Simulation summary

At the PBEsol level, sulvanite-type VCu$_{3}$Se$_{4}$ shows a theoretical E$_{g}$ (direct) of 1.206 eV.
At the PET-MAD-S 1.6 (machine-learned potential) level, SnRbCsF$_{6}$ (No. 156) (remark: without LO-TO splitting) shows a maximum zone-center phonon frequency (no LO-TO splitting) of 550 cm-1.
According to PBEsol, MoW$_{2}$Ge$_{3}$Si$_{3}$ (No. 8) (uniaxial strain ε = +1.5% along [001]) has a D(E) averaged from about 0.2 eV below to about 0.2 eV above E$_{F}$ of 0.155 states/eV per atom, an E$_{strain}$ of 4.051 meV/atom and an axial stress under uniaxial loading (tensile positive) of 6.054 GPa.
At the PET-OMat-S (machine-learned potential) level, chalcopyrite LiInTe2 (I-42d) shows a volume per atom of 34.1 Å3/atom.
At the PET-OMat-S (machine-learned potential) level, Ga$_{2}$EuS$_{2}$Se$_{2}$ (No. 6) shows a lowest q = 0 optical phonon frequency ν$_{opt}$ (minus sign if imaginary) of 42.20 cm-1.
According to PBE, Lu4S5O (Cm) has a CBM effective mass of 0.47 m₀.
According to revPBE+U, TiSrO$_{3}$ (No. 99) has a lowest q = 0 optical phonon frequency ν$_{opt}$ (minus sign if imaginary) of 31.47 cm-1, an orientationally averaged electronic relative permittivity ε$_{r}$,∞ of 5.550, an orientationally averaged refractive index in the long-wavelength limit of 2.356 and a n$_{e}$ − n$_{o}$ of -0.034. Experiment gives TiSrO3 (Pm-3m) an electronic permittivity of 6.2 (square of refractive index) and a refractive index of 2.409 (single crystal, at 589 nm). Experiment gives TiSrO3 (phase not stated) a size of the birefringence of 0.001 (single crystal, 99% 18O-substituted, ferroelectric, approximate low-temperature maximum, zero field, rotating analyzer).
According to PBE, a sheet of PtTe2 has an avg. NN distance r$_{NN}$ of 2.716 angstrom, a thickness excluding van der Waals radii of 2.797 angstrom, a cell length a of 4.033 angstrom and a mean bond length between the Te site and its 3 nearest neighbours of 2.716 angstrom.
At the r²SCAN+D3(BJ) level, ZnGa2S4 (R-3m) shows a volumetric mass density of 3.949 g/cm3, an avg. NN distance r$_{NN}$ of 2.269 angstrom, a cell length a of 3.657 angstrom, a c lattice constant of 36.28 angstrom and a minimum pair distance r$_{min}$ around Ga sites of 2.184 angstrom. Experiment gives ZnGa2S4 (phase not stated) a density of 3.8 g/cm³ (structure assignment uncertain).
At the r²SCAN level, zinc-blende BiGa (No. 216) (uniaxial strain ε = +1.6% along [001]) shows a volumetric mass density of 7.178 g/cm3, an avg. NN distance r$_{NN}$ of 2.757 angstrom, a min. Bi–1NN distance of 2.757 angstrom, a d$_{max}$ from Bi to its first coordination shell of 2.757 angstrom and an average lateral strain of -0.523 %.
According to GW (G₀W₀@PBE), rhombohedral NbKO$_{3}$ (No. 160) (uniaxial strain ε = -2.4% along [11$\bar{2}$0]) has a theoretical E$_{g}$ (direct) of 4.107 eV.
According to rev-vdW-DF2, Ge$_{2}$Al$_{2}$Te$_{5}$ (No. 164) has a theoretical energy band gap of 0.00 eV.